Formula & Symmetry & Case & Method & Remark & Result \\
\hline
WSSe & P-6m2 & - & rev-vdW-DF2 & - & mean atomic volume 19.2 Å³ per atom \\
PTeSbSe$_{2}$ & - & ultrathin sheet & PBE & doubtful: the gap is so narrow that the bands may be crossed or inverted & calculated lowest direct bandgap 0.302 eV \\